According to r2SCAN, Mn₅Co₆Al (Cmmm) has a ΔH_f of -0.20 eV/atom.
At the r2SCAN level, KNa₂MgH₅ (Immm) shows a ΔH_f of -0.30 eV/atom.
At the r2SCAN+rVV10 level, Ba₆Pt₂Cu (C2/m) shows a ΔH_f of -0.42 eV/atom.
According to r2SCAN, La₆InSb (P4/mmm) has a ΔH_f of -0.55 eV/atom.